First-principles data

At the HSE06 ΔSCF on r2SCAN geometries level, the Li_Ga–Si_Ga center in gallium mononitride (GaN) (charge -1, atom: N with 1 Si at 1.72 Å, 2 Ga at 1.93 Å and 1 Li at 2.13 Å, 1.7 Å from the defect) (remark: such values missed their lab check) shows a core-level N 1s binding-energy shift (relative to the perfect crystal) of -0.81 eV. At the HSE06 ΔSCF on r2SCAN geometries level, the Ca_Al–Ti_Al center in aluminium nitride (AlN) (charge 0, atom: N with 1 Ti at 1.85 Å, 2 Al at 1.87 Å and 1 Ca at 2.23 Å, 1.9 Å from the defect) (remark: such values missed their lab check) shows a core-level N 1s binding-energy shift (relative to the perfect crystal) of -0.26 eV. According to HSE06 ΔSCF on r2SCAN+rVV10 geometries, an N atom (in C9H17N2Zr; bonded to 2 C and Zr; N-C 1.44 to 1.46 Å, N-Zr 2.05 Å) of reacted ZrCp(NMe2)3 (split into C9H17N2Zr (on O) and C2H6N (on Si)) on dried amorphous SiO2, with strained, exposed Si and 1.4 free OH per nm² (coverage 0.69 per nm²) (remark: not checked against measurements; one small patch, and a learned potential made the glass; the surface is metastable, as it has a lower form; other products may be lower) has a core-level N 1s binding-energy shift (relative to N bonded to 2 C and Zr in gaseous ZrCp(NMe2)3, a mean over 3 such atoms) of 0.42 eV. According to HSE06 ΔSCF on r2SCAN geometries, the N_O–Sn_Hf center in monoclinic hafnium(IV) oxide (charge +1, on the O site with 3 Hf at 2.04 to 2.14 Å, atom: N with 1 O at 1.51 Å, 1 Sn at 2.11 Å and 2 Hf at 2.20 Å, part of the defect) (remark: such values missed their lab check) has a core-level N 1s binding-energy shift (relative to N on O's site at charge -1) of 3.09 eV. According to HSE06 ΔSCF, an N atom (bonded to 3 Si at 1.66 to 1.85 Å; 1.7 Å from the defect's centre; 3.6 Å into the amorphous Si3N4 from the interface at the N face (000-1) of Al0.25Ga0.75N) at a Si dangling bond (backed by three N) (charge +1; 4.9 Å into the amorphous Si3N4 from the interface at the N face (000-1) of Al0.25Ga0.75N) in a stack of polar-oriented Al₀.₂₅Ga₀.₇₅N with Si₃N₄ overlayers (remark: atoms' shifts narrowly missed their lab check; one small model of the interface; includes this model's interface dipole) has a core-level N 1s binding-energy shift (relative to the mean line inside the Al0.25Ga0.75N without the defect) of 1.27 eV.